Calculated properties

With DFT-r2SCAN, we obtain for NaHFCl in R3m, no. 160 a ΔEf of -1.84 eV atom⁻¹.

When GeTe (R3m) is measured, the formation enthalpy is -32.64 kJ/mol (298 K). With DFT-r2SCAN, we obtain for rock-salt GeTe (remark: doubtful: it includes the strain energy of another functional's geometry) a ΔEf of 0.00 eV atom⁻¹.

With PET-OMat-S (machine-learned potential), we obtain for YIrCoSi2 in I-4m2, no. 119 a ΔEf of -0.96 eV atom⁻¹.

With PET-OMat-S (machine-learned potential), we obtain for Hf2ZrSe4Te2 in C2/m, no. 12 (remark: doubtful: it includes the strain energy of another functional's geometry) a ΔEf of -1.17 eV atom⁻¹.

Calculations on Ir3Al4 in C2/m, no. 12 with DFT-PBE yield a ΔEf of -0.48 eV atom⁻¹.

Calculations on ordered Sn0.5Si0.5 in Imm2, no. 44 with MACE-MPA-0 (machine-learned potential) yield a ΔEf of 0.21 eV atom⁻¹.

With PET-OMat-S (machine-learned potential), we obtain for a freestanding sheet of PtCdSb3 in I4mm, no. 107 (1 ML) (remark: doubtful: it includes the strain energy of another functional's geometry) a ΔEf of 0.07 eV atom⁻¹.

With rev-vdW-DF2, we obtain for a sheet of PbBrI in P3m1 (1 layer) a ΔEf of -0.97 eV atom⁻¹.

Calculations on a freestanding sheet of Bi2Sb4Te5Se4 with DFT-PBE (remark: doubtful: it includes the strain energy of another functional's geometry) yield a ΔEf of -0.21 eV atom⁻¹.

Calculations on Bi2Sb2S3Te3 in Cm, no. 8 with DFT-r2SCAN (remark: doubtful: it includes the strain energy of another functional's geometry) yield a ΔEf of -0.21 eV atom⁻¹.

Experimentally, AlNi (Pm-3m) has a formation enthalpy of -28.3 kcal/mol (CsCl type, 298 K). With DFT (LDA), we obtain for B2 AlNi in Pm-3m (remark: doubtful: it includes the strain energy of another functional's geometry) a ΔEf of -0.70 eV atom⁻¹.

With RPBE, we obtain for Ca2SeSO6 in Pmn2_1, no. 31 (remark: doubtful: it includes the strain energy of another functional's geometry) a ΔEf of -1.80 eV atom⁻¹.

With PET-OMat-S+D3(BJ) (machine-learned potential), we obtain for Sn2PtS4Se2 in P3m1, no. 156 a ΔEf of -0.46 eV atom⁻¹.

Calculations on ordered Sn0.5Si0.5O2 in P2_1, no. 4 with PBE+D3(BJ) yield a ΔEf of -2.10 eV atom⁻¹.

With DFT (LDA), we obtain for a sheet of InSb3Te6 in Cm (1 layer) a ΔEf of -0.09 eV atom⁻¹.

With PET-MAD-S 1.6 (machine-learned potential), we obtain for PtPdGeSi in P2_1/m, no. 11 a ΔEf of -0.52 eV atom⁻¹.

With DFT-PBEsol, we obtain for Ta2NbVO10 in Pm, no. 6 a ΔEf of -2.61 eV atom⁻¹.

With PW91, we obtain for In2GaPAs2 in Imm2, no. 44 (remark: doubtful: it includes the strain energy of another functional's geometry) a ΔEf of -0.28 eV atom⁻¹.

When TaB2 (P6/mmm) is measured, the formation enthalpy is -52 kcal/mol (AlB2 type, 298 K). With DFT-PBEsol, we obtain for AlB2-type TaB2 in P6/mmm, no. 191 a ΔEf of -0.70 eV atom⁻¹.

With MACE-MPA-0 (machine-learned potential), we obtain for SiGe2N4 in Imma, no. 74 a ΔEf of -0.34 eV atom⁻¹.

Calculations on ZrCuSiAs in P4/nmm, no. 129 with DFT-r2SCAN (remark: doubtful: it includes the strain energy of another functional's geometry) yield a ΔEf of -0.68 eV atom⁻¹.

Calculations on Sc4O3Se2S in C2, no. 5 with SevenNet-l3i5 (machine-learned potential) yield a ΔEf of -2.40 eV atom⁻¹.

Calculations on Zr2ScN3 in Immm, no. 71 with DFT-PBEsol yield a ΔEf of -2.05 eV atom⁻¹.

In the lab, WSi2 (I4/mmm) shows a formation enthalpy of -0.32089 eV/atom. With AM05, we obtain for C11b WSi2 (remark: doubtful: it includes the strain energy of another functional's geometry) a ΔEf of -0.50 eV atom⁻¹.

With DFT-PBEsol, we obtain for Tl3Ag in Fm-3m, no. 225 a ΔEf of 0.14 eV atom⁻¹.

With MACE-MPA-0+D3(BJ) (machine-learned potential), we obtain for Sc2InAlN4 in Cm a ΔEf of -1.30 eV atom⁻¹.

Calculations on ordered Cd0.5Zn0.5Cl2 in C2/m, no. 12 with PBEsol+D3(BJ) yield a ΔEf of -1.24 eV atom⁻¹.

With MACE-MPA-0 (machine-learned potential), we obtain for SnGe2N4 in I-42d, no. 122 a ΔEf of 0.05 eV atom⁻¹.

With DFT-PBEsol, we obtain for ordered Hf0.5Zr0.5Ru in Fm-3m, no. 225 (remark: doubtful: it includes the strain energy of another functional's geometry) a ΔEf of -0.69 eV atom⁻¹.

Calculations on RuCuAl2 in P4/mmm with DFT (LDA) yield a ΔEf of -0.52 eV atom⁻¹.

With DFT-PBE, we obtain for MnCdV2O7 in C2, no. 5 a ΔEf of -2.03 eV atom⁻¹.

Calculations on Al5BN6 in P-62m, no. 189 with DFT-r2SCAN (remark: doubtful: it includes the strain energy of another functional's geometry) yield a ΔEf of -1.04 eV atom⁻¹.